| Crystal | Symmetry | Functional | Result |
|---|---|---|---|
| Bi2Ta3S6 | P63/mcm | optB86b-vdW | E_form -0.97 eV atom⁻¹ |
| NaCa4Be5Si5 | #187 | anisotropic Eliashberg theory in r2SCAN | anisotropic Eliashberg T_c (r2SCAN) 2.1 K |
| Sr2(CN2)Cl2 | #12 | r2SCAN | ρ_calc 3.20 g/cm³; energy relative to competing phases -38 meV atom⁻¹; cohesive energy 5.16 eV atom⁻¹ |
| Ag2BrCl | #123 | r2SCAN | high-frequency relative permittivity 4.86; wavenumber of the softest optical phonon 29 cm⁻¹; ω_max(Γ) with LO–TO splitting 170 cm⁻¹; frequency of Ag vibrating in phase with its periodic images 66 cm⁻¹ |
| Pb5Bi2O4F8 | #2 | r2SCAN+rVV10 | E_form -2.05 eV atom⁻¹ |
| Al(CN2)F | #47 | r2SCAN | ρ_calc 2.59 g/cm³; cohesive energy 5.73 eV atom⁻¹ |
| Tl5Se2I | I4/mcm | r2SCAN+rVV10 | effective hole mass m_h* along the direction of largest mass 0.51 m_0; energy separation to the next band at the valence band maximum 0.07 eV; minimum energy separation to the next conduction band for states near the CBM 0.03 eV; closest approach in energy of the top valence band to the next lower band around the VBM 0.01 eV |
| SrZnO2 | #62 | r2SCAN | static dielectric constant ε_0 13.1 |
| LiLa2Pb | #225 | linear response in PBEsol | λ 0.42 |
| TiCuAl2 | #123 | r2SCAN | √⟨v_F²⟩ 5.24 10⁵ m/s |
| ZrNCl | #129 | r2SCAN | E_form -1.92 eV atom⁻¹ |
| D022 NbAl3 | - | PBEsol, fully quasi-harmonic | average linear CTE at 300 K from full quasi-harmonic PBEsol calculations 9.3 ppm/K |